First-principles data

MS0 gives an O_i[0] center in AsC2SbZr4 in P-6m2 (supercell of 32 atoms) a mean density of states in a window of roughly ±0.4 eV centred on EF of 0.388 states/eV per atom. HSE predicts that a neutral Nb-on-Ta antisite in TaNbC2 in P4/nmm (32-atom cell) has a mean density of states in a window of roughly ±0.4 eV centred on EF of 0.277 states/eV per atom. rVV10 gives a Ce_Ta center (site 2 of 2) in 6R-S2Ta (1 out of 8) a mean density of states in a window of roughly ±0.4 eV centred on EF of 0.608 states/eV per atom. rVV10 gives SiTeV in P4/nmm a mean density of states in a window of roughly ±0.4 eV centred on EF of 0.647 states/eV per atom. TM gives a V_Cu[0] center (3-fold site) in hexagonal CuS (supercell of 36 atoms) a mean density of states in a window of roughly ±0.4 eV centred on EF of 0.400 states/eV per atom. MS1 predicts that a Ge_Pd[0] center (site 3 of 3) in GePd5RuSi2 in Amm2 (supercell of 36 atoms) has a mean density of states in a window of roughly ±0.4 eV centred on EF of 0.349 states/eV per atom. r²SCAN gives a Pd_Ni center (next to 2 Fe, 2 Mn and 8 Ni) in FeMnNi6 in P4/mmm (1 out of 24) a mean density of states in a window of roughly ±0.4 eV centred on EF of 0.507 states/eV per atom, a spin polarisation in the vicinity of the Fermi level of -41.15 %, a total magnetization of the cell of 43.39 Bohr magnetons and a maximum site-projected spin moment of 3.701 Bohr magnetons. r²SCAN gives a V_Sn[0] center (8-fold site) in BaPdSn3 in I4mm (supercell of 25 atoms) a mean density of states in a window of roughly ±0.4 eV centred on EF of 0.385 states/eV per atom.